DFT results

compound	space group	case	functional	remark	result
Zr₃Fe₂Rh	P4/mmm	neutral vacant rhodium site, supercell size: 24 atoms	r2SCAN+rVV10	-	mean density of states in a window of roughly ±0.4 eV centred on EF 0.736 states/eV per atom; spin polarisation near the Fermi level -5.33 %; net spin magnetic moment per cell 5.06 μB; maximum spin magnetic moment on a single atom 1.701 μB
Li₂TeCl₆	P3̄1m	2D sheet, 3L	HSE06+D3	-	valence band maximum below the vacuum level 7.70 eV
Ta8Nb3	C2/m	(100) surface, 7.7 Å film	HSE06	-	calculated Eg 0.00 eV
Ga₄AlPSb₄(100)	Imm2	6.4 Å thin film	rev-vdW-DF2	doubtful: it includes the strain energy of another functional's geometry	surface energy 0.64 J m⁻²